{"formula": "gaseous V(SH)", "case": "name: (sulfanyl)vanadium", "xc": "ωB97M-V//ωB97X-D3(BJ)", "remark": "not a one-electron transition, so may not be a spectrum's first strong band", "energy change of the anion on relaxation from the neutral geometry [eV]": -0.06}
{"formula": "gaseous MnMe2", "case": "name: dimethylmanganese", "xc": "ωB97M-V//ωB97X-D3(BJ)", "energy change of the anion on relaxation from the neutral geometry [eV]": 0.00}
{"formula": "gaseous SbI2", "case": "name: antimony diiodide", "xc": "ωB97M-V//ωB97X-D3(BJ)", "remark": "a ground state's spin is unsure", "energy change of the anion on relaxation from the neutral geometry [eV]": -0.15}
{"formula": "gaseous AsOCl2", "case": "name: dichlorooxoarsenic", "xc": "ωB97M-V//ωB97X-D3(BJ)", "energy change of the anion on relaxation from the neutral geometry [eV]": -0.61}
{"formula": "gaseous InCl3(CO)", "case": "name: carbonyltrichloroindium", "xc": "ωB97M-V//ωB97X-D3(BJ)", "remark": "the ion is at best metastable", "energy change of the anion on relaxation from the neutral geometry [eV]": -1.45}
{"formula": "gaseous Mo(CO)(PF3)", "case": "name: carbonyl(trifluorophosphine)molybdenum", "xc": "ωB97M-V//ωB97X-D3(BJ)", "remark": "a ground state's spin is unsure; spin-contaminated", "energy change of the anion on relaxation from the neutral geometry [eV]": -0.24}